First-principles data

Calculations on triclinic SrNi<sub>2</sub>(PO<sub>4</sub>)<sub>2</sub> (No. 2) with r2SCAN+U yield a modulus of rigidity of 48 GPa and a Young's modulus of 121 GPa. With r2SCAN, we obtain for monoclinic SrGeSe<sub>2</sub> (No. 14) a modulus of rigidity of 10 GPa and a Young's modulus of 25 GPa. With r2SCAN, we obtain for Ni5O6 (C2/m) a modulus of rigidity of 86 GPa and a Young's modulus of 220 GPa. Calculations on trigonal PtSeS (No. 156) with r2SCAN+rVV10 yield a modulus of rigidity of 34 GPa and a Young's modulus of 82 GPa.